DFT results

parallel bilayer of WSi2N4 in AbBcBbA AbBcBbA stacking, biaxial strain ε = -2%, site order: bottom to top, uppercase = anion | optB86b-vdW (remark: not checked against measurements) | energy relative to AbBcBbA BcCaCcB stacking 51.83 meV per unit cell | interlayer spacing between the facing atomic planes 3.424 Å
monoclinic zirconia (P21/c), Cd on the Zr site, N↑ − N↓ equivalent to 1 μB at q = -1 and 0 μB at q = -2 | hybrid DFT (HSE06) (remark: one charge is never the lowest (negative U); the carrier changes its orbital on the way; such barriers missed their lab check, and real ones can be far lower) | classical capture barrier from the configuration-coordinate curves (electron capture at charge -1) 1.29 eV | Marcus capture barrier (electron capture at charge -1) 2.08 eV
amorphous ternary oxide containing indium and zinc in a mole ratio of 1 to 3, O atom (bonded to 4 Zn; 3.71 Å from the defect) at interstitial H (charge -1; as a hydroxyl; nearest metals Zn at 2.3 Å, Zn at 2.5 Å, Zn at 2.7 Å, In at 2.7 Å and In at 2.7 Å) | LAK on r2SCAN geometries (remark: such values missed their lab check; a learned potential made the glass; it may ionize in a larger cell; metals trap two of the electrons, and in HSE06 such forms are almost never as stable as charge +1) | quadrupole coupling C_Q of ¹⁷O 3.24 MHz
reaction Ir(hfac)(CO)2* + O* → Ir(CO)2* + CF3C(O)2CHC(CF3)O* on Ir(100), hfac: hexafluoroacetylacetonate | harmonic transition-state theory on r2SCAN+rVV10//rev-vdW-DF2 (remark: the same calculation in rev-vdW-DF2 missed its lab check on barriers; only an estimate, as no saddle converged) | log10 of the forward rate constant in s⁻¹ (200 °C, per site at unit coverages) -3.4 | log10 of the forward rate constant in s⁻¹ (300 °C, per site at unit coverages) -0.6 | log10 of the forward rate constant in s⁻¹ (400 °C, per site at unit coverages) 1.4 | log10 of the backward rate constant in s⁻¹ (300 °C, per site at unit coverages) -1.9
titanium disilicide (Cmcm), free-standing 1.14 nm thick (110) film, 20 atomic layers, symmetric Si termination, as-cut d12 = 0.40 Å to the subsurface Si layer, T = 300 K, I ∥ [001] | DFT (r2SCAN) (remark: not checked against measurements) | ballistic conductance per width 4.11 G₀/nm | ballistic conductance per cross-sectional area 0.280 ×10¹⁵ S/m² | ratio to the bulk's ballistic conductance per area 0.747 | ratio to the bulk's conductivity (at the same constant relaxation time) 0.377
tantalum hemicarbide (P-3m1), Os diffusion via vacancies, at a Ta lattice site with a paired Ta vacancy, rich limits bounded by the pure elements or by spontaneously forming vacancies, no competing compounds included | optB86b-vdW on r2SCAN geometries (remark: the same calculation in r2SCAN missed its lab check; diffusion in real samples may be far faster) | activation energy of diffusion with equilibrium vacancies (Ta-rich) 8.27 eV | activation energy of diffusion with equilibrium vacancies (C-rich) 7.27 eV
rhombohedral perovskite lanthanum aluminate, Bi on the Al site, N↑ − N↓ equivalent to 0 μB at q = +2 and 1 μB at q = +1 | r2SCAN + one-dimensional multiphonon theory with HSE06 coupling (remark: one charge is never the lowest (negative U); from an extrapolated curve; other routes probably dominate; such values missed their lab check badly, and real capture can be far faster) | direct multiphonon capture cross-section at 300 K (electron capture at charge +2) 4.5e-19 cm²
amorphous In-Zn oxide (In:Zn = 2:1), In atom (bonded to 6 O at 2.10 to 2.30 Å) (the lower in coupling of 2 such), defect-free, quenched sample 3 | DFT (r2SCAN) (remark: such values missed their lab check, which had only other elements; a learned potential made the glass) | quadrupole coupling C_Q of ¹¹⁵In 136 MHz | field-gradient asymmetry η 0.89